First-principles data

Crystal & Space group & Case & Theory & Remark & Result & lab value \\
\hline
Cu2TlS2 & I4/mmm & (101) surface, 10.7 Å film & PET-OMat-S (machine-learned potential) & - & surface formation energy 0.3 J/m2 & - \\
SiC (11-20) surface & R-3m & 7.7 Å thick layer & MEAM (force field) & - & surface formation energy 3.4 J/m2 & SiC (hexagonal, P63mc): mean surface energy 3 J/m² \\
InScN$_2$ & C2/m & neutral vacancy on the Sc sublattice, relative to the pure elements, supercell of 32 atoms & PET-OMat-S (machine-learned potential) & - & formation energy 8.2 eV & - \\
1T-TiSe$_2$ & P-3m1 & 2D slab, 3-layer & PBE+D3(BJ) & - & cleaving energy 0.6 J/m2 & - \\
Pb$_2$Si$_3$Ge$_5$ & C2 & - & PET-MAD-S 1.6 (machine-learned potential) & - & shear modulus (VRH average) 35.32 GPa; Young's modulus (Voigt–Reuss–Hill average) 88.84 GPa; highest zone-center phonon frequency of the computed cell 380.6 cm⁻¹; Poisson's ratio ν$_H$ in the Hill approximation 0.258; longitudinal sound velocity v$_l$ (polycrystalline) 4.346 km/s; isotropic aggregate V$_S$ 2.483 km/s & - \\
chalcopyrite InLiTe$_2$ & I-42d & neutral antisite Li on the In sublattice, 32 atoms/cell & DFT (LDA) & - & net spin magnetisation per cell 0.000 μB; largest atomic spin magnetic moment 0.000 μB & - \\
MnP-type CrAs (010) surface & - & 7.2 Å thick layer & DFT-PBE & - & magnetization M 1.3 μ_B/atom & - \\
YSb & - & (001)-oriented film, film thickness ~12 Å & DFT-PBEsol & - & density of states within about 0.2 eV of the Fermi energy 0.150 states/eV per atom & - \\
CoCO3 & R-3c & B substituting for C, 12.5% B & optB88-vdW & not the ground state & theoretical highest occupied to lowest unoccupied eigenvalue gap 0.000 eV & - \\
hexagonal delafossite ScCuO$_2$ & - & neutral vacancy on the Cu sublattice, 32 atoms/cell & B3LYP & - & theoretical widest gap in the density of states around E$_F$ 3.592 eV; theoretical highest occupied to lowest unoccupied eigenvalue gap 0.000 eV & undoped ScCuO2 (phase not stated): optical gap 3.3 eV \\
Zn$_5$S$_2$Se$_2$Te & Imm2 & P incorporated on the Se sublattice (site 2 of 2), 1 out of 6 & PBE+D3 & doubtful: it includes the strain energy of another functional's geometry & ΔE$_{sub}$ 1.7 eV & - \\
ordered CdSe0.1S0.1Te0.8 & Pm, no. 6 & - & mBJ & - & directionally averaged hole effective mass (harmonic mean) 0.345 m₀ & - \\